Computed values

sulfur(IV) oxide (space group P2₁2₁2₁), +3% shear, axes [001] and [010] / HSE06+D3 / ⟨dNN⟩: 1.423 angstrom / smallest first-neighbour distance of sulfur: 1.422 angstrom / maximum first-shell bond length around sulfur: 1.425 angstrom
Ba2BiTaO6 (space group C2/m), +2% uniaxial strain along [001], other dimensions held / DFT-PBEsol / low-frequency dielectric constant: 124.0
AlIn₃Si₂S₂ (space group C2) / DFT-r2SCAN / ΔEf: -0.33 eV atom⁻¹
MgHg₂Sn₂Se₅ (magnesium mercury tin selenide) (space group R3m) / PET-OMat-S (machine-learned potential) / mean atomic volume: 25.2 A^3/atom
Cs₂Y₂S₃Te (space group P3m1) / SCAN / ΔEf: -2.02 eV atom⁻¹
barium orthovanadate (space group R3̄m) / DFT-r2SCAN / lowest optical-branch frequency at the BZ center (negative for an imaginary mode): 40.89 cm^-1 / average electronic part of the relative permittivity: 3.680 / isotropically averaged refractive index n(λ → ∞): 1.918 / double refraction (ne − no): 0.011
LuScAl₂O₆ (lutetium scandium aluminum oxide) (space group R3) / DFT-r2SCAN / ΔEf: -3.54 eV atom⁻¹
Ba₂ZnCd intermetallic (space group P4/mmm) / DFT-HSE06 / mean atomic volume: 37.2 A^3/atom